First-principles data

Compound & Case & Theory & Remark & Average gallium Born charge along a [e] & Average Born effective charge of Ga along the b axis [e] & Mean Ga Born charge Z* parallel to the c axis [e] & Average oxygen Born charge along a [e] & Average Born effective charge of O along the b axis [e] & Mean O Born charge Z* parallel to the c axis [e] \\
\hline
1 Ga_Mg + 1 Li_Mg in 16-formula-unit rock-salt MgO & lowest arrangement found, stress-free, space group I4/mmm, pseudocubic axes a ≤ b ≤ c & PBEsol on r2SCAN+rVV10 geometries & not checked against measurements & 3.03 & 3.03 & 2.87 & -1.98 & -1.98 & -1.97 \\